Computed values

* Ge(100)-2×1 with the dangling bond of every dimer atom saturated by one H, etch step (*Ge)2(*GeH)Ge• + Cl2(g) → (*Ge)2(*GeH)GeCl + Cl(g) (the dangling bond taking Cl from Cl2), 1.28 nm² surface cell: r²SCAN+rVV10 (remark: its k-points omit Γ, so the gap may be too wide) calculated E_g of the thin slab before reaction, surface states included 0.75 eV
* ZnO (P63mc) with V on 2.78% of the Zn sites (1.2×10²¹ cm⁻³), periodic array of neutral dopants, at the undoped r2SCAN lattice, no spin-orbit coupling: HSE06 on r²SCAN geometries (remark: this method missed its lab check) band-filling shift of the absorption edge for as many electrons in the rigid bands of the dopant-free host 1.320 eV, m*_e,opt of the undoped host in the RBA at matched carrier density 0.447 m0, unscreened plasma energy E_p for an equal density of conduction electrons in the frozen band structure of the undoped crystal 1.90 eV
* gas-phase reaction Ta(CH3O)2(CH3)Cl2 + CH3OH → Ta(CH3O)3Cl2 + CH4: transition-state theory with Eckart tunneling on ωB97M-V//ωB97X-D3(BJ) (remark: this method missed its lab check on rates) log10 k_HPL at 100 °C (k in cm³/molecule/s) -15.8, log10 k_HPL at 200 °C (k in cm³/molecule/s) -15.6, log10 k_HPL at 300 °C (k in cm³/molecule/s) -15.5, log10 k_HPL at 400 °C (k in cm³/molecule/s) -15.3
* baddeleyite-type hafnium dioxide, pair made of an interstitial lithium atom and yttrium on the hafnium site, charge +1, spin 1/2, about C1 symmetry, nucleus: Li with 5 O at 1.80 to 2.19 Å and 3 Hf at 2.43 to 2.81 Å, part of the defect, 5.15 Å from the atom with the most spin: DD-PBE0 on HSE06 geometries (remark: a lower, rearranged state exists) isotropic HFCC of ⁷Li -0.03 MHz, anisotropic ⁷Li hyperfine constant b (A∥ = a + 2b) 0.20 MHz, nuclear quadrupole coupling constant of lithium-7 0.23 MHz, atomic spin population (Voronoi partitioning) 0.000 electrons
* the aqueous cleavage of the Ge-Si bond of Ge(SiH3)3-SiH3 (a cluster model of SiGe) by HF with H3O⁺, 3 further explicit waters, etchant at 1 mol/L, its parts already together, direct path with no adduct: ωB97M-V/C-PCM//B3LYP-D4 (remark: this method missed its lab check; the change with temperature is unreliable; a lower path may exist; ωB97M-V's barriers for Ge and SiGe are far above those from measured etch rates) log10(k_Eyring/s⁻¹) per bond at 80 °C with 1 mol/L pre-associated etchant -17.6
* interstitial O near the interface of SiO2 on 4H-SiC(1-100), 0.0 Å into the 4H-SiC from interface 2, bonded to 1 C + 1 Si at charge +1, bonded to 2 Si at charge -2: TASK (remark: one site in one model; one charge is only metastable; the same calculation in HSE06 missed its lab check) +1/0 trap level above the valence band edge of 4H-SiC -0.24 eV
* amorphous SiO2 with a surface concentration of 1.4 free –OH sites/nm², etch step (*O)3SiF + HF(g) → (*O)2SiF2 + *OH (HF breaking the Si-O back bond, with a neighbouring group of the surface as the proton's relay), Si site with initial bond lengths Si-F 1.58 Å and Si-O 1.63, 1.63, 1.65 Å, breaking the 1.63 Å bond, 1.45 nm² cell: transition-state theory on rev-vdW-DF2//r²SCAN+rVV10 (remark: r2SCAN+rVV10 missed its lab check on barriers; one patch of a glass that a learned potential made; one site of one small amorphous model; other bonds change too; the surface is metastable, as it has a lower form) log₁₀[k(25 °C)/s⁻¹] for reaction from the adsorbed complex -14.8, log₁₀[k(250 °C)/s⁻¹] for reaction from the adsorbed complex -2.7, log₁₀[k(600 °C)/s⁻¹] for reaction from the adsorbed complex 3.7
* H in-diffusion at the ferromagnetic Co(0001) surface, most weakly bound H of a 10.5 atoms/nm² adlayer (5 per cell), others left on the surface, from its most stable surface site to the most stable site up to 2.15 Å deep, no tunneling: rev-vdW-DF2 + harmonic transition-state theory (remark: not checked against measurements) decadic logarithm of the 200 °C rate coefficient in s⁻¹ 3.9, decadic logarithm of the 300 °C rate coefficient in s⁻¹ 5.5, decadic logarithm of the 400 °C rate coefficient in s⁻¹ 6.7
* decomposition of *HCOOH to *HCO and *OH on C6H6-modified Mo(321) (C6H6 coverage 1.2 nm⁻²), surface cell area 1.67 nm²: RPBE//rev-vdW-DF2 (remark: any barrier to entering the layer is left out) E_TS − E(gas-phase reactant) -0.58 eV
* Si3N4/GaN system (polar GaN orientations), Si atom (bonded to 3 N at 1.64 to 1.71 Å; 1.9 Å from the defect's centre; 4.5 Å into the amorphous Si3N4 from the interface at the N face (000-1) of GaN) at an N vacancy (charge +3; 5.3 Å into the amorphous Si3N4 from the interface at the N face (000-1) of GaN) in a stack: HSE06 ΔSCF (remark: atoms' shifts narrowly missed their lab check; one small model of the interface; includes a wider rearrangement of the stack; the frozen core made Si's shifts 12% too large in test molecules) E_B(Si 2p, with defect) − E_B(Si 2p, same atom without defect) 1.53 eV
* hydroxylated hexagonal-phase La2O3 (0001) (OH coverage = 10.0 nm⁻²), reaction O-H* + O-Ti(NMe2)3* → (O)2Ti(NMe2)2* + HNMe2 (later ligand exchange; following O-H* + Ti(NMe2)4 → O-Ti(NMe2)3* + HNMe2; the grafted Ti is bonded to one O and one OH of the surface), 1.20 nm² surface cell: ωB97M-V//r²SCAN+rVV10 (remark: not checked against measurements; includes a rearrangement after desorption; other bonds change too) energy of desorption of the gaseous product -0.16 eV
* HCHO adsorbed on Rh(111) already carrying 3.0 CH2CHCH2 adsorbates per square nanometre, surface cell area 1.01 nm²: RPBE//rev-vdW-DF2 (remark: the same calculation in rev-vdW-DF2 missed its lab check on clean surfaces) adsorption energy ΔE_ads (exothermic negative) -0.03 eV, adsorption energy penalty vs. the clean surface (positive = weaker binding) 0.31 eV